Calculated properties

formula & space group & system & method & result \\
\hline
AuSiP & R3m, No. 160 & - & DFT-r2SCAN & volume per atom 20.3 A^3/atom \\
ScMg3B8 & P6/mmm & - & DFT-r2SCAN & ρ$_{ph}$(300 K) along the best-conducting direction (r2SCAN) 9.01 uOhm cm; resistivity anisotropy ρ$_{max}$/ρ$_{min}$ (r2SCAN) 3.44; electrical resistivity due to phonon scattering at 77 K, calculated with Ziman's formula and the r2SCAN functional 0.22 uOhm cm; phonon-limited temperature coefficient of resistivity α (300 K) 0.604 % per K; electron transport lifetime τ$_{tr}$ at 300 K (Drude model, r2SCAN) 14.8 fs; ħω_p (r²SCAN) 5.29 eV \\
BeCuSe$_2$ & P$\bar{4}$m2, No. 115 & - & DFT-r2SCAN & volumetric mass density 5.15 g/cm3; formation energy with respect to competing phases 51 meV/atom; energy of cohesion 3.71 eV per atom; DOS at E$_F$ 0.54 per eV per atom \\
Al$_3$Ga$_2$SI$_9$ & P1, No. 1 & - & DFT-r2SCAN & heat of formation -0.71 eV per atom \\
Ti$_7$ScO$_{12}$ & Pca2$_1$, No. 29 & - & DFT-r2SCAN & elastic shear modulus 73 GPa; Young's modulus E 193 GPa \\
LaCo4Sn3Sb9 & P1 & - & phonons at Γ and the response to a field (r2SCAN+rVV10) & ε$_{static}$ as supplied to AMSET 57.5; effective POP energy 16 meV \\
As2TeO8 & P41 & - & a photodiode's simulation (drift-diffusion, with HSE06's gap and AMSET on r2SCAN's bands) & photodiode 3 dB bandwidth 9.30 GHz; product of 3 dB bandwidth and QE 9.30 GHz; saturation photocurrent per unit area 1031.1 A/cm²; photodiode quantum efficiency (QE) at 266 nm 100 % \\
ordered W$_{0.5}$Mo$_{0.5}$O$_3$ & R$\bar{3}$, No. 148 & - & r2SCAN+U & compression modulus 56 GPa \\
spinel zinc gallium oxide & - & temperature: 300, bands: hse06, carriers: electrons, doping: 19 & strained cells' stresses (r2SCAN) & input longitudinal modulus for the AMSET calculation 314 GPa \\
InCaCsS$_3$ & Cmcm, No. 63 & gap: HSE06, wavelength: 193, period: 100, width: 30, height: 150 & r2SCAN with the gap of HSE06, with independent particles & index of refraction of the film at 193 nm 2.42; optical constant k of the film at 193 nm 1.38 \\
Pd6PbSn & P4/mmm & - & DFT-r2SCAN & compression modulus 155 GPa \\
MoBe$_4$O$_7$ & P6$_3$mc, No. 186 & temperature: 300 & DFT-HSE06 & lattice thermal conductivity along the most conductive direction at 300 K from the Boltzmann transport equation with HSE06 29.17 W/m·K; average isotopically pure lattice thermal conductivity at 300 K (BTE, HSE06) 28.25 W/m·K; fraction of the scattering of heat-carrying phonons arising from four-phonon (4ph) processes in an HSE06 Boltzmann transport calculation at 300 K 2.6 %; HSE06 BTE mean free path Λ$_{50}$ at 50% thermal conductivity accumulation at 300 K 130.0 nm; phonon thermal conductivity along a at 300 K from the BTE with HSE06 force constants 25.97 W/m·K; BTE-calculated LTC along the b axis at 300 K using HSE06 25.97 W/m·K \\